Al(N(CH3)3) adsorbed on W(110) by r2SCAN+rVV10//rev-vdW-DF2 (remark: the same calculation in rev-vdW-DF2 missed its lab check) -> formation energy (against Al(s), CH4(g), NH3(g) and H2(g)) 0.50 eV
chlorine substituting for oxygen in amorphous InGaZnO4, O site originally coordinated by Ga (1.83 Å) and two Zn (1.93, 1.96 Å), EF at the CBM, referenced to ½Cl2 and ½O2 by HSE06 (remark: a learned potential made the glass; not checked against measurements; one site in one model) -> formation energy (charge +1) 1.01 eV
cyclo[CCCH(O)CCHCH] adsorbed on Mo(111) by RPBE//rev-vdW-DF2 (remark: the same calculation in rev-vdW-DF2 missed its lab check) -> formation energy (against H2O(g), CH4(g) and H2(g)) 8.59 eV
CH2C(CH2)CH2O_ads on ruthenium (0001) by RPBE//rev-vdW-DF2 (remark: the same calculation in rev-vdW-DF2 missed its lab check) -> formation energy (against CH4(g), H2O(g) and H2(g)) 4.90 eV
CH3O adsorbed on Ir(211) by r2SCAN+rVV10//rev-vdW-DF2 (remark: the same calculation in rev-vdW-DF2 missed its lab check) -> formation energy (against CH4(g), H2O(g) and H2(g)) 0.21 eV
Rh(C2H4)_ads on rhodium (211) by optB88-vdW//rev-vdW-DF2 (remark: the same calculation in rev-vdW-DF2 missed its lab check) -> formation energy (against Rh(s), CH4(g) and H2(g)) 1.14 eV